Simulation summary

Q: What does r²SCAN give for C at a vacancy of Al near Al on Zr's site in Zr-Al compound Zr4Al3 [P6/mmm] (on one Zr 2d site) (remark: another form may be the real one)?
A: The distance from the C defect atom to the nearest Al site of the perfect lattice is 0.91 Å.